DFT results

ZnScInSe4 (C2/c) by r2SCAN+rVV10 => cell volume per atom 25.8 Å^3/atom
NaFe5O8 (Cm) by r2SCAN+U => cell volume per atom 11.1 Å^3/atom